Simulation summary

- lanthanum nickel borocarbide (I4/mmm, tetragonal), on the lattice of UNi2B2C: PBEsol+SOC density of states within about 0.4 eV of the Fermi level 0.443 states/eV per atom